Calculated properties

r2SCAN gives monoclinic Br₈I₄K₃RbTe₂ [Pm] a calculated band gap of 1.99 eV. HSE12s predicts that tetragonal BaGePdSi₂ [I4mm] has a calculated band gap of 0.00 eV. PBEsol gives Ti$_6$CoSe$_2$ [#189] a calculated band gap of 0.00 eV. HSE06 gives the (11$\bar{2}$0) facet of Ca$_2$Ni$_3$CuSi$_2$ [#156] (4.0 Å slab) a calculated band gap of 0.00 eV. HSE12s predicts that LaYGeSe [#160] has a calculated band gap of 0.00 eV. PBEsol+SOC gives Zr$_2$VCoCu$_2$ [#12] a calculated band gap of 0.00 eV. HISS predicts that Ta$_8$Cr [#139] has a calculated band gap of 0.00 eV. HSE03 predicts that VSnO2 [R-3m] has a calculated band gap of 0.00 eV. PBEsol gives CaPb4Te2Se3 [Cm] a calculated band gap of 0.85 eV. HSE06 predicts that Mo$_4$Al$_3$SiGe$_4$ [#44] has a calculated band gap of 0.00 eV. HSE12 predicts that the (010) facet of Al$_2$BAs$_3$ [#44] (17.1 Å slab) has a calculated band gap of 1.43 eV. r2SCAN predicts that the (0001) facet of Au$_2$SnSb$_2$ [#166] (8.0 Å slab) has a calculated band gap of 0.00 eV. MS1 gives the (010) facet of Mg$_2$Zn$_2$Se$_3$Te [#8] (6.3 Å slab) a calculated band gap of 2.74 eV. PBEsol gives the (100) facet of Rb$_2$TiCl$_4$Br$_2$ [#139] (7.1 Å slab) a calculated band gap of 1.98 eV. HSE03+SOC gives the (10-10) surface of Zn3S2Te [P63mc] (6.8 Å film) a calculated band gap of 1.33 eV. HISS predicts that the (110) facet of MgScRhPd [#216] (4.5 Å slab) has a calculated band gap of 0.00 eV.